Compound, Space group, Case, Theory, Remark, Energy of substitution [eV]
orthorhombic cobalt platinum silicide CoPtSi2, "Pmn21, orthorhombic", "point defect Ga_Pt, sublattice concentration 1/8", PET-MAD-S 1.6 (machine-learned potential), -, 2.5
trigonal S3SeW2, "P-3m1, trigonal", "point defect Br_Se, sublattice concentration 1/6", PBE+D3(BJ), -, 1.4
cubic thallium vanadium sulfide Tl3VS4, "I-43m, cubic", "point defect I_S, sublattice concentration 1/16", DFT (PBEsol), -, 0.7
trigonal CGeSi2, "P3m1, trigonal", "point defect P_C, sublattice concentration 1/9", PBE+D3(BJ), doubtful: it includes the strain energy of another functional's geometry, -1.1
tetragonal AsKNa2O4, "I-42m, tetragonal", "point defect Sn_As, sublattice concentration 1/4", DFT (PBE), doubtful: it includes the strain energy of another functional's geometry, 3.1
monoclinic GeO6Si2, "C2, monoclinic", "point defect B_Si, sublattice concentration 1/8", DFT (PBE), -, 4.1
K2Be2AsP, P-6m2, "Te substituting for As, 1 in 4", DFT (PBE), doubtful: it includes the strain energy of another functional's geometry, 0.7
hexagonal molybdenum tungsten selenide MoWSe4, "P-6m2, hexagonal", "point defect S_Se (next to 3 Mo), sublattice concentration 1/16", DFT-LDA, doubtful: it includes the strain energy of another functional's geometry, -0.5
Y2ScInN4, I-4m2, "Si substituting for In, 1 in 4", PET-MAD-S 1.6 (machine-learned potential), -, -0.3
TiPbS2Se2, P3m1, "Sb substituting for Pb, 1 in 4", rev-vdW-DF2, -, -0.7
trigonal Mo2SeTe3, "P3m1, trigonal", "point defect As_Te (site 6 of 6), sublattice concentration 1/18", rVV10, -, 0.5
monoclinic AlBN2, "Pm, monoclinic", "point defect O_N (4-fold site), sublattice concentration 1/16", DFT (PBE), doubtful: it includes the strain energy of another functional's geometry, -0.8
trigonal CGe3, "P3m1, trigonal", "point defect Bi_Ge (site 6 of 6), sublattice concentration 1/24", DFT-LDA, doubtful: it includes the strain energy of another functional's geometry, 1.7
hexagonal tungsten molybdenum sulfide WMo3S8, "P-6m2, hexagonal", "point defect As_S (site 4 of 4), sublattice concentration 1/24", r2SCAN meta-GGA, doubtful: it includes the strain energy of another functional's geometry, 2.2
tetragonal Cd2SeTe, "P-4m2, tetragonal", "point defect I_Se, sublattice concentration 1/8", DFT (PBE), -, 0.6
MoVS4, P-6m2, "Al substituting for V, 1 in 4", rev-vdW-DF2, -, 2.2
Ge4Si, R-3m, "Al substituting for Si, 1 in 14", DFT (PBEsol), doubtful, 0.1
Ge9Si, R3m, "Sb substituting for Ge (site 4 of 9), 1 in 36", PET-MAD-S 1.6 (machine-learned potential), -, 0.7
titanium tin sulfide Ti3SnS8, -, "point defect Nb_Ti in a sheet, sublattice concentration 1/9", r2SCAN+rVV10, doubtful: it includes the strain energy of another functional's geometry, 0.9
h-NSc, -, "point defect O_N, sublattice concentration 1/16", DFT-LDA, doubtful: it includes the strain energy of another functional's geometry, -2.8
cubic intermetallic Au4In7Sn, "P-43m, cubic", "point defect Hg_In (site 1 of 3), sublattice concentration 1/14", PET-OMat-S (machine-learned potential), -, 0.5
AlIn3NSb3, R3m, "C substituting for N, under +1.2% of biaxial strain in the (0001) plane (on the ordered crystal's own axes), 1 in 4", DFT (PBEsol), -, 1.7
B2 MgAu, Pm-3m, "Cu substituting for Au, 1 in 16", DFT (PBE), doubtful, 1.0
trigonal zirconium titanium tantalum nitride ZrTiTaN3, "P3m1, trigonal", "vanadium dopant on a Ta site, sublattice concentration 1/4", DFT-LDA, doubtful: it includes the strain energy of another functional's geometry, 0.0